Computed values

According to PET-OMat-S (machine-learned potential), W2C (Pbcn) (+1.6% uniaxial strain along [001], other dimensions held) has a frequency of the lowest Γ-point optical mode (negative values denote imaginary frequencies) of 95.29 cm-1.
At the DFT-PBEsol level, GeSiO4 (C2221) shows a crystallographic density D<sub>x</sub> of 2.947 g cm⁻³, a ⟨d<sub>NN</sub>⟩ of 1.666 angstrom, a length of lattice vector a of 10.00 angstrom, a length of lattice vector b of 10.01 angstrom, a unit cell dimension c of 7.415 angstrom and an average Ge-site bond length (4 nearest neighbors) of 1.750 angstrom.
At the DFT-PBEsol level, FeAs (P63/mmc) (remark: not the ground state) shows a magnetization M of 0.52 μB/atom.
According to HSE06@PBE, a two-dimensional structure of cadmium fluoride has a VBM depth below vacuum of 10.34 eV.
According to DFT-PBE, Nb1 P3 Ta2 (Pmc2<sub>1</sub>, orthorhombic) has a near-Fermi-level density of states (DOS, window half-width ≈ 0.4 eV) of 0.466 states/eV per atom.
According to DFT-PBEsol, O3-sodium chromite (R-3m, rhombohedral) (remark: not the ground state) has a magnetization M of 0.75 μB/atom.
According to DFT-PBEsol, rubidium hexafluoronickelate(IV) (Fm-3m, cubic) (+3% biaxial strain in the (001) plane) (remark: doubtful) has a direction-averaged hole mass m<sub>h</sub> (harmonic mean) of 9.181 m₀.
According to MACE-MPA-0 (machine-learned potential), Mg3Sb2P4 (P-43m) has an incompressibility of 48 GPa.